DFT results

Q: What does r²SCAN with spin–orbit coupling give for InSr2O3F (space group P4/nmm)?
A: The spin splitting ΔE_VB is 0.00 meV, the valence-band spin-splitting constant is 0.00 eV Å, the conduction band spin-splitting energy is 0.00 meV and the SOC-induced spin-splitting parameter α (conduction band) is 0.00 eV Å.

Q: What does r²SCAN with spin–orbit coupling give for C11H8IN3O (space group P-1)?
A: The spin splitting ΔE_VB is 0.00 meV, the valence-band spin-splitting constant is 0.00 eV Å, the conduction band spin-splitting energy is 0.00 meV and the SOC-induced spin-splitting parameter α (conduction band) is 0.00 eV Å.

Q: What does r²SCAN with spin–orbit coupling give for RbNaYF5 (space group C2/c)?
A: The spin splitting ΔE_VB is 0.00 meV, the valence-band spin-splitting constant is 0.00 eV Å, the conduction band spin-splitting energy is 0.00 meV and the SOC-induced spin-splitting parameter α (conduction band) is 0.00 eV Å.

Task: estimate the r²SCAN with spin–orbit coupling result for Cs2SiTe4 (space group C2/m).
Answer: spin splitting ΔE_VB 0.00 meV, valence-band spin-splitting constant 0.00 eV Å, conduction band spin-splitting energy 0.00 meV and SOC-induced spin-splitting parameter α (conduction band) 0.00 eV Å

Task: estimate the r²SCAN with spin–orbit coupling result for Ca3(PO4)2 (space group R-3m).
Answer: spin splitting ΔE_VB 0.00 meV, valence-band spin-splitting constant 0.00 eV Å, conduction band spin-splitting energy 0.00 meV and SOC-induced spin-splitting parameter α (conduction band) 0.00 eV Å

Task: estimate the r²SCAN with spin–orbit coupling result for rhombohedral BaTiO3 (space group R3m).
Answer: spin splitting ΔE_VB 1 meV, valence-band spin-splitting constant 0.05 eV Å and conduction band spin-splitting energy 0.00 meV

Q: What does r²SCAN with spin–orbit coupling give for potassium gold phosphide (K2AuP) (space group Cmcm)?
A: The spin splitting ΔE_VB is 0.00 meV, the valence-band spin-splitting constant is 0.00 eV Å, the conduction band spin-splitting energy is 0.00 meV and the SOC-induced spin-splitting parameter α (conduction band) is 0.00 eV Å.

Q: What does r²SCAN with spin–orbit coupling give for C10H7Br5O (space group P-1)?
A: The spin splitting ΔE_VB is 0.00 meV, the valence-band spin-splitting constant is 0.00 eV Å, the conduction band spin-splitting energy is 0.00 meV and the SOC-induced spin-splitting parameter α (conduction band) is 0.00 eV Å.

Task: estimate the r²SCAN with spin–orbit coupling result for Ca4NiO6 (space group R-3c).
Answer: spin splitting ΔE_VB 0.00 meV, valence-band spin-splitting constant 0.00 eV Å, conduction band spin-splitting energy 0.00 meV and SOC-induced spin-splitting parameter α (conduction band) 0.00 eV Å

Task: estimate the r²SCAN with spin–orbit coupling result for C4H4N4O8 (space group P-1).
Answer: spin splitting ΔE_VB 0.00 meV, valence-band spin-splitting constant 0.00 eV Å, conduction band spin-splitting energy 0.00 meV and SOC-induced spin-splitting parameter α (conduction band) 0.00 eV Å

Q: What does r²SCAN with spin–orbit coupling give for Na2Mo4O13 (space group P-1)?
A: The spin splitting ΔE_VB is 0.00 meV, the valence-band spin-splitting constant is 0.00 eV Å, the conduction band spin-splitting energy is 0.00 meV and the SOC-induced spin-splitting parameter α (conduction band) is 0.00 eV Å.

Task: estimate the r²SCAN with spin–orbit coupling result for HfH2Te (space group R3m).
Answer: spin splitting ΔE_VB 170 meV and conduction band spin-splitting energy 140 meV